{"formula": "Hg7Se2Te5", "sg": "Cm", "case": "Bi at the Te position (Bi_Te) (site 2 of 5), 10% Bi", "xc": "LDA", "calculated electronic gap between occupied and empty levels [eV]": 0.000}